Simulation summary

| formula | symmetry | theory | remark | energy of mixing from ZnTe and BeTe in the F-43m structure [meV/atom] |
|---|---|---|---|---|
| BeZnTe2 | P-4m2 | PBEsol+U | doubtful: it includes the strain energy of another functional's geometry | 18.14 |